DFT results

Formula & Symmetry & System & Method & Remark & Result \\
\hline
hexagonal MgCuAs & #186 & (10-10) facet, 14.2 Å thick & DFT (r2SCAN) & - & mean distance to the nearest neighbour 2.497 Å; distance between the film's outermost nuclei 13.17 Å; shortest distance between two atoms 2.326 Å \\
tetragonal IrRh2Al3 & #123 & (101) facet, 11.3 Å thick & DFT (r2SCAN) & - & mean distance to the nearest neighbour 2.506 Å; distance between the film's outermost nuclei 10.12 Å; shortest distance between two atoms 2.434 Å \\
HfTiN2 & P63/mmc & (11-20) surface, 6.1 Å film & DFT (r2SCAN) & - & mean distance to the nearest neighbour 2.043 Å; distance between the film's outermost nuclei 4.600 Å; shortest distance between two atoms 1.934 Å \\
InZr5N4 & C2/m & - & DFT (r2SCAN) & doubtful & mean distance to the nearest neighbour 2.279 Å; lattice constant a 13.99 Å \\
tetragonal Rb4HfTe4 & #121 & (110) facet, 15.7 Å thick & hybrid DFT (HSE06) & - & mean distance to the nearest neighbour 3.146 Å; distance between the film's outermost nuclei 15.09 Å; shortest distance between two atoms 2.676 Å \\
La3Rh2AgIn3 & P-62m & (10-10) surface, 6.5 Å film & DFT (r2SCAN) & - & mean distance to the nearest neighbour 2.819 Å; distance between the film's outermost nuclei 5.359 Å; shortest distance between two atoms 2.732 Å \\
cubic TiPd2In & #225 & (110) facet, 11.2 Å thick & DFT (r2SCAN) & - & mean distance to the nearest neighbour 2.683 Å; distance between the film's outermost nuclei 9.386 Å; shortest distance between two atoms 2.631 Å \\
tetragonal U2W & #139 & (100) facet, 8.5 Å thick & DFT (r2SCAN) & - & mean distance to the nearest neighbour 2.716 Å; distance between the film's outermost nuclei 6.550 Å; shortest distance between two atoms 2.608 Å \\
hexagonal Sc2TeS & #194 & (11-20) facet, 3.8 Å thick & DFT (r2SCAN) & - & mean distance to the nearest neighbour 2.586 Å; distance between the film's outermost nuclei 3.274 Å; shortest distance between two atoms 2.492 Å \\
YSc2CuAl3Ge2 & Amm2 & (110) surface, 7.6 Å film & DFT (r2SCAN) & - & mean distance to the nearest neighbour 2.634 Å; distance between the film's outermost nuclei 6.985 Å; shortest distance between two atoms 2.408 Å \\
hexagonal V2W & #194 & (10-10) facet, 8.5 Å thick & DFT (r2SCAN) & - & mean distance to the nearest neighbour 2.476 Å; distance between the film's outermost nuclei 7.303 Å; shortest distance between two atoms 2.081 Å \\
Mg3Pd2Ag3 & P-62m & (10-10) surface, 18.8 Å film & DFT (r2SCAN) & - & mean distance to the nearest neighbour 2.731 Å; distance between the film's outermost nuclei 17.30 Å; shortest distance between two atoms 2.634 Å \\